Simulation summary

hexagonal InCr2B in #194, on the lattice of Cr2AlB by HSE06 → net moment 0.3 μB per atom
rhombohedral potassium hexafluororuthenate(V) in #148 by MS2 → net moment 0.4 μB per atom
corundum V2O3 in R-3c, +2% biaxial strain in the (11-20) plane, other dimensions held by HSE06 (remark: doubtful: it relaxed to a cell whose proportions differ from the given one's by over 8%) → net moment 0.8 μB per atom
cubic Cr4MnCaSe8 in #216 by HSE06 → net moment 1.2 μB per atom